Computed values

| Formula | Case | Functional | Remark | Result |
|---|---|---|---|---|
| aqueous Si-Si bond oxidation by H2O2 with added HF in the SiH(SiH3)F-SiH3 cluster used to model silicon | 3 extra waters included explicitly, relative to the preassociated etchant at 1 M, multistep oxidation path | ωB97M-V/C-PCM//B3LYP-D4 | this method missed its lab check; a structure keeps a stray imaginary mode | ΔG_RC relative to isolated reactants (T = 25 °C) 21.5 kJ mol⁻¹ |
| HF etching of the Si–O bond of Si(CH3)2–O in the cyclic cluster Si(CH3)2O(SiH2O) modelling a low-k organosilicate, in aqueous solution | extra explicit waters: 3, etchant: 1 M, mechanism: associative | PBE0-D3(BJ)/SMD//B3LYP-D4 | this method missed its lab check | ΔG_RC relative to isolated reactants (T = 25 °C) 23.0 kJ mol⁻¹; G_rel of the product complex (25 °C, reference: infinitely separated reactants) -88.9 kJ mol⁻¹ |
| attack of two HF molecules in water that cleaves the Si–N bond of Si(CH3)3-NHSiH3 (a molecular model of SiCN) | associative reaction path, 1 M etchant as a preformed complex, 3 added explicit waters | ωB97M-V/C-PCM//B3LYP-D4 | this method missed its lab check | ΔG_RC relative to isolated reactants (T = 25 °C) 21.8 kJ mol⁻¹; relative Gibbs energy of TS1 (Si-F bond forming and H transfer, 25 °C, separated reactants taken as zero) 38.8 kJ mol⁻¹; free energy of the adduct intermediate relative to the isolated reactants at 25 °C 21.4 kJ mol⁻¹; G_rel of the product complex (25 °C, reference: infinitely separated reactants) -26.7 kJ mol⁻¹ |
| GeH(SiH3)2-H cluster modelling SiGe, with its Ge-H bond oxidized by H2O2 + HF in aqueous solution | one-step oxidation mechanism, with 3 additional explicit waters, etchant as a preformed complex at 1 M | ωB97M-V/SMD//B3LYP-D4 | this method missed its lab check | ΔG_RC relative to isolated reactants (T = 25 °C) 25.9 kJ mol⁻¹; G_rel of the product complex (25 °C, reference: infinitely separated reactants) -336.5 kJ mol⁻¹ |
| H3O⁺-mediated Zr–O bond hydrolysis in Zr(OH)3–OZr(OH)3 (ZrO2 cluster model) in aqueous solution | hydrolysis in 1 M etchant with 2 extra explicit solvent waters | LC-ωPBE-D3(BJ)/SMD//B3LYP-D4 | this method missed its lab check; includes the metal's uptake of water; the metal may hold too few waters; forms with a further bridge, which can be much lower, were left out | ΔG_RC relative to isolated reactants (T = 25 °C) -92.6 kJ mol⁻¹; G(TS) − ΣG(isolated reactants) for Zr–O bond cleavage at 25 °C -46.2 kJ mol⁻¹; G_rel of the product complex (25 °C, reference: infinitely separated reactants) -58.3 kJ mol⁻¹ |
| the aqueous cleavage of the Ta-O bond of TaO(OH)2-OTaO(OH)2 (a cluster model of Ta2O5) by H3PO4 | 2 further explicit waters, etchant at 1 mol/L, a path on which the metal first binds the new group | r²SCAN-D4/SMD//B3LYP-D4 | this method missed its lab check; includes the metal's uptake of water; the metal may hold too few waters; forms with a further bridge, which can be much lower, were left out | ΔG_RC relative to isolated reactants (T = 25 °C) -62.6 kJ mol⁻¹; Gibbs free energy of the first transition state (Ta-O bond formation) relative to the separated reactants at 25 °C -58.9 kJ mol⁻¹; free energy of intermediate 1 (bond not yet cleaved, new ligand other than water bound to the metal) at 25 °C with respect to the separated reactants -96.7 kJ mol⁻¹; ΔG_TS2 relative to the free reactants (Ta-O bond forming, T = 25 °C) -97.0 kJ mol⁻¹; second-intermediate free energy referenced to the free reactants (bond not yet broken, entering group other than water bonded to the metal, 25 °C) -120.2 kJ mol⁻¹; free energy of the third transition state (Ta-O bond breaking) with respect to the isolated reactants at 25 °C -48.9 kJ mol⁻¹ |
| wet-etch step in which HF and H3O⁺ in water jointly break the Si-Ge bond of the SiGe cluster model SiH(OH)2-GeH3 | associative reaction path, 1 M etchant as a preformed complex, 3 added explicit waters | PBE0-D3(BJ)/SMD//B3LYP-D4 | this method missed its lab check | ΔG_RC relative to isolated reactants (T = 25 °C) 19.9 kJ mol⁻¹; relative Gibbs energy of TS1 (Si-F bond forming and H transfer, 25 °C, separated reactants taken as zero) 72.2 kJ mol⁻¹; free-energy difference at 25 °C (first intermediate, an adduct, minus separated reactants) 50.9 kJ mol⁻¹; G_rel(TS2) at 25 °C (Si–Ge bond rupture, isolated reactants = 0) 79.3 kJ mol⁻¹; ΔG(IM2) relative to isolated reactants (bond cleaved, new group on central atom, T = 25 °C) 57.2 kJ mol⁻¹; G_rel of the product complex (25 °C, reference: infinitely separated reactants) -79.9 kJ mol⁻¹ |
| aqueous MoO2(OH)-OMoO2OH + HF2⁻ reaction (Mo–O cleavage, MoO3 cluster model) | 1 M etchant, 6 more waters treated explicitly, bond from the metal to the incoming group forms first | ωB97M-V/SMD//B3LYP-D4 | this method missed its lab check; includes the metal's uptake of water; the metal may hold too few waters; forms with a further bridge, which can be much lower, were left out | ΔG_RC relative to isolated reactants (T = 25 °C) -14.1 kJ mol⁻¹; Gibbs free energy of the first transition state (Mo-F bond formation) relative to the separated reactants at 25 °C -3.7 kJ mol⁻¹; free energy of intermediate 1 (bond not yet cleaved, new ligand other than water bound to the metal) at 25 °C with respect to the separated reactants -37.2 kJ mol⁻¹; G(TS2) − G(separated reactants) for the Mo–F bond-forming and H-transfer step at 25 °C -14.5 kJ mol⁻¹; second-intermediate free energy referenced to the free reactants (bond not yet broken, entering group other than water bonded to the metal, 25 °C) -47.3 kJ mol⁻¹; free energy of the third transition state (Mo-O bond breaking) with respect to the isolated reactants at 25 °C -17.7 kJ mol⁻¹ |